Simulation summary

[r²SCAN] La5Cu2Zn (space group I4/mcm): shortest Cu–Cu distance = 2.90 angstrom, first-neighbor distance r(La–Cu) = 3.02 angstrom, first-neighbor distance r(La–Zn) = 3.17 angstrom
[r²SCAN] Zn₃Zr₂Y (space group P4/mmm, #123): first-neighbor distance r(Zr–Zn) = 2.87 angstrom, first-neighbor distance r(Y–Zn) = 3.06 angstrom
[r²SCAN] SnRh₅ (space group C2/m, #12): shortest Rh–Rh distance = 2.66 angstrom, first-neighbor distance r(Rh–Sn) = 2.73 angstrom
[r²SCAN] AlZnAg₄ (space group Cmmm, #65): first-neighbor distance r(Ag–Al) = 2.71 angstrom, first-neighbor distance r(Ag–Zn) = 2.71 angstrom
[r²SCAN] AgAsO₃ (space group C2/m, #12): first-neighbor distance r(As–O) = 1.83 angstrom, first-neighbor distance r(Ag–O) = 2.31 angstrom
[r²SCAN] SnPtCuS₄ (space group Imma, #74): first-neighbor distance r(Cu–S) = 2.29 angstrom, first-neighbor distance r(Pt–S) = 2.41 angstrom, first-neighbor distance r(Sn–S) = 2.54 angstrom
[r2SCAN+rVV10] ZrS₂ (zirconium disulphide) (space group R3̄m, #166): first-neighbor distance r(Zr–S) = 2.57 angstrom
[r²SCAN] FeCaLi₃N₃ (space group R3̄, #148): first-neighbor distance r(Fe–N) = 1.76 angstrom, first-neighbor distance r(Li–N) = 1.98 angstrom, first-neighbor distance r(Ca–N) = 2.50 angstrom
[r²SCAN] Ag₆CaF₈ (space group R3̄, #148): first-neighbor distance r(Ag–F) = 2.25 angstrom, first-neighbor distance r(Ca–F) = 2.35 angstrom
[r2SCAN+rVV10] CH₄S (space group C2/c, #15): first-neighbor distance r(C–H) = 1.09 angstrom, shortest S–S distance = 2.10 angstrom
[r2SCAN+rVV10] Zn₂SrCs₂Se₄ (space group C2/m, #12): first-neighbor distance r(Zn–Se) = 2.39 angstrom, first-neighbor distance r(Sr–Se) = 3.05 angstrom, first-neighbor distance r(Cs–Se) = 3.58 angstrom
[r²SCAN] Mg3AgAu2 (space group P4/mmm): first-neighbor distance r(Mg–Au) = 2.82 angstrom, first-neighbor distance r(Mg–Ag) = 2.87 angstrom
[r2SCAN+rVV10] TaCs₂SeBr₅ (space group I4mm, #107): first-neighbor distance r(Ta–Se) = 2.33 angstrom, first-neighbor distance r(Ta–Br) = 2.57 angstrom, first-neighbor distance r(Cs–Se) = 3.74 angstrom
[r²SCAN] VRh5In4 (space group P4/mmm): first-neighbor distance r(V–Rh) = 2.61 angstrom, first-neighbor distance r(Rh–In) = 2.77 angstrom
[r2SCAN+rVV10] Ag₂IrSr₈ (space group C2/m, #12): shortest Ag–Ag distance = 2.86 angstrom, first-neighbor distance r(Sr–Ir) = 2.87 angstrom, first-neighbor distance r(Sr–Ag) = 3.18 angstrom
[r²SCAN] Rh₅V₄ (space group I4/mmm, #139): first-neighbor distance r(V–Rh) = 2.58 angstrom
[r2SCAN+rVV10] KUBr6 (space group C2/m): first-neighbor distance r(U–Br) = 2.67 angstrom, first-neighbor distance r(K–Br) = 3.26 angstrom
[r²SCAN] PtLaH₅ (space group C2/c, #15): first-neighbor distance r(Pt–H) = 1.64 angstrom, first-neighbor distance r(La–H) = 2.39 angstrom
[r2SCAN+rVV10] HfZr2Se6 (space group P-3m1): first-neighbor distance r(Hf–Se) = 2.67 angstrom, first-neighbor distance r(Zr–Se) = 2.69 angstrom
[r2SCAN+rVV10] WNb₃Se₂S₆ (space group Imm2, #44): first-neighbor distance r(W–S) = 2.42 angstrom, first-neighbor distance r(Nb–S) = 2.46 angstrom, first-neighbor distance r(Nb–Se) = 2.59 angstrom
[r2SCAN+rVV10] NbOF3 (space group Immm): first-neighbor distance r(Nb–F) = 1.88 angstrom, first-neighbor distance r(Nb–O) = 1.91 angstrom
[r2SCAN+rVV10] RhCuCsCl₆ (space group C2, #5): first-neighbor distance r(Cu–Cl) = 2.32 angstrom, first-neighbor distance r(Rh–Cl) = 2.33 angstrom, first-neighbor distance r(Cs–Cl) = 3.39 angstrom
[r²SCAN] Zn₁₆Cu₇Sc₆ (space group Fm3̄m, #225): first-neighbor distance r(Cu–Zn) = 2.45 angstrom, first-neighbor distance r(Sc–Zn) = 2.90 angstrom
[r²SCAN] GaInZr₄ (space group P4/mcc, #124): shortest Ga–Ga distance = 2.78 angstrom, shortest In–In distance = 2.78 angstrom, first-neighbor distance r(Zr–Ga) = 2.88 angstrom
[r²SCAN] GaIr₂Mg₄Si (space group P6̄m2, #187): first-neighbor distance r(Ir–Ga) = 2.44 angstrom, first-neighbor distance r(Ir–Si) = 2.44 angstrom, shortest Mg–Mg distance = 2.84 angstrom
[r²SCAN] Ga₄RhNi₃La₂ (space group P4̄m2, #115): first-neighbor distance r(Ni–Ga) = 2.43 angstrom, first-neighbor distance r(Rh–Ga) = 2.46 angstrom, first-neighbor distance r(La–Ni) = 3.21 angstrom
[r2SCAN+rVV10] Tb₃LaK₄Se₈ (space group R3̄m, #166): first-neighbor distance r(Tb–Se) = 2.89 angstrom, first-neighbor distance r(La–Se) = 2.99 angstrom, first-neighbor distance r(K–Se) = 3.23 angstrom
[r2SCAN+rVV10] RbCdInCl6 (space group P312): first-neighbor distance r(In–Cl) = 2.53 angstrom, first-neighbor distance r(Cd–Cl) = 2.63 angstrom, first-neighbor distance r(Rb–Cl) = 3.23 angstrom
[r2SCAN+rVV10] Ra(OH)₂·3H₂O (space group Pnma, #62): first-neighbor distance r(O–H) = 0.97 angstrom, first-neighbor distance r(Ra–O) = 2.78 angstrom
[r2SCAN+rVV10] Cs2LiAsBr6 (space group Fm-3m): first-neighbor distance r(As–Br) = 2.65 angstrom, first-neighbor distance r(Li–Br) = 2.73 angstrom, first-neighbor distance r(Cs–Br) = 3.80 angstrom
[r2SCAN+rVV10] C₁₇H₁₂O₅ (space group P1̄, #2): first-neighbor distance r(C–H) = 1.08 angstrom, first-neighbor distance r(C–O) = 1.21 angstrom, shortest C–C distance = 1.35 angstrom
[r²SCAN] SrCaY2S4 (space group P2/m): first-neighbor distance r(Y–S) = 2.76 angstrom, first-neighbor distance r(Ca–S) = 2.86 angstrom, first-neighbor distance r(Sr–S) = 2.91 angstrom